Simulation summary

| Crystal | Space group | System | Functional | Result |
|---|---|---|---|---|
| Si (silicon) | Fd-3m | substitutional Pb on the Si site at the 90° Shockley partial dislocation, Burgers vector 1/6⟨112⟩, line along ⟨110⟩, glide plane (111), core structure: glide set, with the single-period reconstruction, one defect per 15.4 Å of line | r²SCAN | distance between lead and its closest atom in the bulk, charge 0 2.58 Å; net charge on the lead atom from Löwdin population analysis, for the bulk defect with total charge 0 0.08 e; relaxation volume in the bulk, charge state 0 14.3 Å3 |
| Ge | Fd-3m | Pb on Ge's site at the perfect screw dislocation, Burgers vector 1/2⟨110⟩, line along ⟨110⟩, core structure: glide set, reconstructed with a double period, one defect per 16.1 Å of line | r²SCAN | shortest bond length of Pb at the dislocation core in the 0 charge state 2.66 Å; Löwdin Q(Pb), core site, charge state 0 0.17 e; distance from the dislocation core center to the most stable site, q = 0 2.9 Å; percentage excess in Voronoi volume, in the pristine core, at its preferred site in charge state 0 5.4 % |